Calculated properties

## NaLi3MnN3 (R-3)
r2SCAN results
saturation magnetisation μ_0M_s: 0.13 T
spin polarization at the Fermi level: 100 %

## Ni$_{5}$CuAl$_{2}$ (I4/mmm)
r2SCAN results
saturation magnetisation μ_0M_s: 0.097 T
spin polarization at the Fermi level: -51 %